First-principles data

Formula  Space group  Functional  Remark  CBM effective mass [m₀]
ZrBa₂O₂Se₂  #139  mBEEF  doubtful  0.61
C₁₈H₄Cl₄Sb₄S₄  #2  rVV10  doubtful: the cells may differ in a second way, such as a distortion that only some of them made, so their differences needn't come from the stated change  1.26